DFT results

Task: estimate the r²SCAN+D3(BJ)-ATM result for the (110) surface plane of Ge2Si2TiW (space group #22) (8.2-Å-thick slab).
Answer: N(E) within ~0.2 eV of E_F 0.451 states/eV per atom

Task: estimate the LDA result for the (100) surface plane of C2Ge3Si5 (space group #119) (7.1-Å-thick slab) (remark: doubtful: it includes the strain energy of another functional's geometry).
Answer: specific surface energy 1.11 J/m2

Q: What does RPBE give for the (10-10) surface plane of CrMo3N4 (space group #164) (12.2-Å-thick slab) (remark: doubtful)?
A: The N(E) within ~0.2 eV of E_F is 0.586 states/eV per atom.

Q: What does PBEsol give for a sheet of Bi3SbAs2Se3Te6 (remark: doubtful)?
A: The conduction band minimum below the vacuum level is 4.90 eV.

Task: estimate the HSE06@PBE result for a nanosheet of Pb4S3Se.
Answer: E_vac − E_VBM 4.72 eV

Q: What does PBEsol give for the point defect v_{Cd}× in rock-salt cadmium sulphide (space group #225) (periodic cell with 32 atoms)?
A: The mean outward displacement of first-shell atoms from the defect site is 0.124 Å and the maximum change in position of a host atom is 0.124 Å.

Q: What does PBE give for 3C-SiC (space group F-43m)?
A: The a-axis lattice constant is 4.379 Å, the density ρ is 3.171 g/cm3, the ⟨d_NN⟩ is 1.896 Å and the mean bond length at the Si site for 4-fold coordination is 1.896 Å.
In the lab, it shows a = 4.348 Å (cubic) and a density of 3.2 g/cm³ (3C, 300 K).

Q: What does SevenNet-0+D3(BJ) (machine-learned potential) give for CdCl2 (space group P-3m1)?
A: The B_0 is 18 GPa.

Task: estimate the LDA result for AsSSbTe2 (space group #12) (remark: doubtful: the gap is so narrow that the bands may be crossed or inverted).
Answer: calculated energy gap 0.02 eV

Q: What does vdW-DF-cx give for InGa3PSb3 (space group Pm)?
A: The N(E) within ~0.4 eV of E_F is 0.074 states/eV per atom and the ΔH_mix relative to Ga4PSb3 (Amm2) and In4PSb3 (Amm2) is 14.87 meV per atom.

Q: What does PBE+D3(BJ) give for In6S3SeTe2 (space group #8) (remark: doubtful: the gap is so narrow that the bands may be inverted)?
A: The hole eff. mass (directional harmonic avg.) is 0.165 m0.

Q: What does PBE give for a nanosheet of ReS4Ti (-0.75% in-plane biaxial strain)?
A: The N(E) within ~0.4 eV of E_F is 0.318 states/eV per atom.

Task: estimate the LDA result for the point defect v_{Pb}× in Ge3Pb2Sn (space group #119) (supercell size: 30 atoms, reference: pure elements) (remark: doubtful: it includes the strain energy of another functional's geometry).
Answer: formation enthalpy 1.76 eV

Task: estimate the MACE-MPA-0 (machine-learned potential) result for SnPbGe2Si2 (space group Cm).
Answer: mean atomic volume 26.6 Å³/atom

Q: What does rigid-ion Morse (force field) give for GeMgO6SnZn (space group #146)?
A: The mean atomic volume is 10.6 Å³/atom.

Task: estimate the r2SCAN result for the (110) surface plane of B2 CoTi (10.5-Å-thick slab) (remark: doubtful).
Answer: workfunction 4.16 eV